First-principles data

| crystal | space group | functional | states at the Fermi level [per eV per atom] |
|---|---|---|---|
| cubic Zn3RuSr | Pm-3m, cubic | r²SCAN | 0.35 |